DFT results

DFT-r2SCAN run on zinc-blende InP, cadmium atom occupying an indium lattice site complexed with a nitrogen atom occupying a phosphorus lattice site, charge -1, C3v symmetry, local vibrational mode: the 2nd highest of 2 finished: isotopic shift in harmonic frequency on replacing the defect's ¹⁴N with ¹⁵N = -11.7 cm-1
LAK on r2SCAN geometries run on amorphous phase of In-Ga-Zn-O with 1:4:1 cation stoichiometry, O atom (bonded to 3 Ga; 3.79 Å from the defect) at an O vacancy holding two H (charge 0; as two H on metals; the missing O was bonded to 2 Ga and 1 Zn; nearest metals Ga at 1.8 Å, Ga at 2.4 Å, Zn at 2.6 Å, Ga at 3.0 Å and Ga at 3.6 Å) (remark: such values missed their lab check; a learned potential made the glass; includes a lasting rearrangement of the glass) finished: ¹⁷O C_Q = 4.92 MHz
r2SCAN+rVV10 run on held-flat layered hexagonal ZnO with S on the anion site at 2.08% occupancy, unstrained Zn48O47S supercell (remark: not checked against measurements) finished: energy difference from the wurtzite phase, E − E_wurtzite = 116.3 meV per formula unit
DD-r2SCAN run on monoclinic Ga2O3, hafnium atom occupying a gallium lattice site complexed with a vacancy on the gallium sublattice, on Ga bonded to 4 O at 1.84 Å on average and Ga bonded to 4 O at 1.84 Å on average, magnetization 1 μB per cell at charge -1 and 0 μB per cell at charge -2, not the lowest-energy form at charge -1 (remark: it has rearranged away from the named sites; one charge is never the lowest (negative U)) finished: (-2/-1) level relative to the valence band maximum = 2.29 eV, (-2/-1) level's depth below the conduction band minimum = 3.25 eV
harmonic transition-state theory on optB88-vdW//rev-vdW-DF2 run on Mo(NH2)(PF3)4* dissociation to Mo(NH2)(PF3)3* + PF3* on β-Mo2N(001) (Mo/N termination) (remark: the same calculation in rev-vdW-DF2 missed its lab check on barriers; only an estimate, as no saddle converged) finished: log10(k1/s⁻¹), forward step, T = 200 °C = 12.0, log10(k1/s⁻¹), forward step, T = 300 °C = 12.2, log10(k1/s⁻¹), forward step, T = 400 °C = 12.3, log10 of the backward rate constant in site⁻¹ s⁻¹ at 300 °C and unit coverages = 3.5
B3LYP-D4/C-PCM run on aqueous cleavage of the Si-O bond of Si(OH)3-OGe(OH)3 (a cluster model of SiGe's oxide) by HO2⁻ (keeping its O-O bond), 3 additional explicit water molecules, 1 M etchant, associative mechanism (remark: this method missed its lab check) finished: rise in G at 25 °C evaluated between the same two points as the ωB97M-V barrier = 68.6 kJ mol⁻¹
rev-vdW-DF2 on r2SCAN+rVV10 geometries run on a-WO3, reaction W-O + HF → W-F + H-O of one molecule with one W-O bond, lowest among the bonds of this kind examined (remark: the same calculation in r2SCAN+rVV10 missed its lab check on reaction energies; a learned potential made the glass; its cells are open ones, with large voids; the search is unsure in glasses with a metal; the attacked bond doesn't fully break) finished: reaction energy relative to the gas-phase molecule and the pristine glass (negative = exothermic) = -1.23 eV
ωB97M-V/SMD//B3LYP-D4 run on the second transition state in the aqueous oxidation of the Ge-Ge bond of Ge(GeH3)(OH)2-GeH3 (a cluster model of germanium) by H2SO5, 3 further explicit waters, etchant at 1 mol/L, its parts already together, multistep oxidation; at this point: 2 Ge-O bonds form, Ge-Ge breaks, O-O breaks and 2 H transfers (remark: probably too high, as this functional overestimates saddles with a long O-O bond) finished: Wiberg bond index of the Ge–Ge bond to the leaving group = 0.66, q_IAO(central Ge) = 1.00 e, partial charge on the leaving germanium from intrinsic atomic orbital analysis = 0.32 e, Wiberg index for the partially formed Ge-O bond = 0.07
HSE06 on r2SCAN geometries run on indium zinc oxide (amorphous, 2 In per 1 Zn), In atom (bonded to 5 O; 3.14 Å from the defect) at interstitial H (charge -1; as a hydroxyl; nearest metals Zn at 2.4 Å, In at 2.8 Å, In at 2.9 Å, In at 3.0 Å and In at 3.1 Å) (remark: such values missed their lab check, which had only other elements; a learned potential made the glass; metals trap two of the electrons, and in HSE06 such forms are almost never as stable as charge +1) finished: C_Q (e²qQ/h) of ¹¹⁵In = -270 MHz
rev-vdW-DF2 run on the reaction Ru(CH2CHCH2)2(cod)* → Ru(CH2CHCH2)(cod)* + CH2CHCH2* on Ru(0001) precovered with 7.5 NH per nm², 1.59 nm² cell, cod: 1,5-cyclooctadiene (remark: the layer has a lower arrangement that the search missed) finished: breaking Ru-C bond distance at the TS = 2.70 Å, magnitude of the imaginary vibrational wavenumber at the saddle point, slab kept rigid = 53 cm-1, net adsorbate charge at the transition state from Bader analysis = -0.23 e, ΔE_ZPE‡ for the forward reaction = -0.11 eV
r2SCAN+rVV10 run on β-Si3N4(10-10) functionalized with NH2 at 4.5/nm² and NH at 4.5/nm², band of the bend of NH bonded to two Si (mixed with the antisymmetric Si-N stretch of NH bonded to two Si; 5 modes per cell) at the reacting site after the step N-H* + HfCl4 → N-HfCl3* + HCl, cell covering 1.3 square nanometres (remark: such values missed their lab check in r2SCAN+rVV10; the product may have lower forms) finished: position of the band's lowest-lying mode in the harmonic approximation = 1138 cm-1, maximum harmonic wavenumber among the band's modes = 1184 cm-1
DFT-HSE06 run on wurtzite GaN, arsenic atom occupying a nitrogen lattice site complexed with an iron atom occupying a gallium lattice site, charge -1, spin 2, about C1 symmetry, nucleus: N with 4 Ga at 1.95 to 1.98 Å, 2.69 Å from the atom with the most spin finished: smallest-magnitude principal value of the ¹⁴N hyperfine tensor = 4.12 MHz, ¹⁴N HFC principal value Aii (second largest in magnitude) = 4.25 MHz, largest-magnitude principal value of the ¹⁴N hyperfine tensor = 5.59 MHz, part of the ¹⁴N hyperfine constant a_iso due to core-electron spin polarization = -0.25 MHz